MACE-MPA-0 (machine-learned potential) predicts that a neutral Ga vacancy defect (Vac(Ga)) (site 2 of 5) in Ga₅AlAs₃Sb₃ (space group Pm, no. 6) (24-atom cell, from the pure elements) has an energy of formation of 1.44 eV.
optB88-vdW predicts that a neutral Ge vacancy defect (Vac(Ge)) (site 2 of 13) in SnGe₁₃ (space group P1, no. 1) (28-atom cell, Sn-rich) (remark: doubtful: it includes the strain energy of another functional's geometry) has an energy of formation of 1.79 eV.
AM05 gives a neutral Cd interstitial (Cdᵢ) in Cd₇ZnS₅Se₃ (space group P3m1, no. 156) (48-atom cell, from the pure elements) (remark: doubtful: it includes the strain energy of another functional's geometry) an energy of formation of 1.81 eV.
OFR2 gives a neutral La vacancy defect (Vac(La)) (site 1 of 2) in La₂Y₃LuO₉ (space group P3m1, no. 156) (45-atom cell, from the pure elements) (remark: doubtful: it includes the strain energy of another functional's geometry) an energy of formation of 12.90 eV.
LDA gives a neutral C vacancy in KAg3CdC6N6 (space group P312) (34-atom cell, from the pure elements) (remark: doubtful: it includes the strain energy of another functional's geometry) an energy of formation of 3.75 eV.
r²SCAN+rVV10 predicts that a neutral Fe vacancy defect (Vac(Fe)) (next to 6 Fe, 3 Nb and 3 Y) in YNb₃Fe₈ (space group P3m1, no. 156) (36-atom cell, from the pure elements) (remark: doubtful: it includes the strain energy of another functional's geometry) has an energy of formation of 2.16 eV.
MS-B86bl gives a neutral Ir vacancy defect (Vac(Ir)) in Ti₂IrCo₂PtAl₂ (space group P-4m2, no. 115) (32-atom cell, from the pure elements) (remark: doubtful: it includes the strain energy of another functional's geometry) an energy of formation of 2.79 eV.
r²SCAN predicts that a neutral La vacancy defect (Vac(La)) in La₂Zn₅Al₃ (space group P-4m2, no. 115) (40-atom cell, from the pure elements) has an energy of formation of 4.20 eV.
revTPSS predicts that a neutral Li vacancy defect (Vac(Li)) in hexagonal lithium potassium sulfate (42-atom cell, from the pure elements) (remark: doubtful: it includes the strain energy of another functional's geometry) has an energy of formation of 5.30 eV.
GAM gives a neutral Ta vacancy defect (Vac(Ta)) in Ta₂PdC (space group R-3m, no. 166) (28-atom cell, from the pure elements) (remark: doubtful: it includes the strain energy of another functional's geometry) an energy of formation of 3.73 eV.
SevenNet-l3i5+D3(BJ) (machine-learned potential) gives neutral interstitial F (Fᵢ) in B₄P₃Sb (space group Amm2, no. 38) (64-atom cell, from the pure elements) an energy of formation of 0.36 eV.
SCAN+rVV10 predicts that a neutral H interstitial in GaAlN2 (space group P4/nmm) (32-atom cell, from the pure elements) has an energy of formation of 3.43 eV.
revTPSS gives neutral C on the Mo site (C(Mo)) in MoSiC₂ (space group R3m, no. 160) (28-atom cell, from the pure elements) (remark: doubtful: it includes the strain energy of another functional's geometry) an energy of formation of 1.94 eV.
PBEsol+D3(BJ) gives neutral P on the Ga site (P(Ga)) in GaAl₃P₃As (space group Amm2, no. 38) (32-atom cell, from the pure elements) (remark: doubtful: it includes the strain energy of another functional's geometry) an energy of formation of 2.38 eV.
MACE-MPA-0 (machine-learned potential) gives a neutral In vacancy defect (Vac(In)) in CoPdAu₂In (space group P3m1, no. 156) (30-atom cell, from the pure elements) an energy of formation of 1.83 eV.
TM gives neutral Se on the C site (Se(C)) in Hf₂CSe MAX phase (32-atom cell, from the pure elements) (remark: doubtful: it includes the strain energy of another functional's geometry) an energy of formation of 2.12 eV.